r2SCAN predicts that a Mg dopant on a Zn site (MgZn) (6-fold site) in hexagonal Sr1 Zn2 (#194) (on 1 of 24 sublattice sites) has a unit-cell edge length a of 5.896 Å, a c lattice constant of 9.002 Å, an average distance from the dopant site to its 6 nearest neighbors of 2.806 Å and a change in average atomic volume of 1.565 %. r2SCAN+rVV10 predicts that the neutral Mo vacancy (Vac_Mo) (site 1 of 2) in trigonal Mo2 Te8 V1 W1 (#156) (36 atoms per supercell) (remark: doubtful: the moment doesn't fit the electron count, so bands are partly filled on this k-mesh) has a calculated energy separation between the highest filled and lowest empty states of 0.000 eV.